Crystal; Symmetry; Method; Result
Al₈Sn; #139; PET-MAD-S 1.6 (machine-learned potential); "Voigt–Reuss–Hill shear modulus 23.87 GPa; VRH Young's modulus 65.21 GPa; c11 111.3 GPa; c12 64.86 GPa; c13 67.16 GPa; c33 109.8 GPa"
SrMgPF; #129; rev-vdW-DF2; "Voigt–Reuss–Hill shear modulus 33.00 GPa; VRH Young's modulus 82.31 GPa; c11 120.7 GPa; c12 18.63 GPa; c13 34.64 GPa"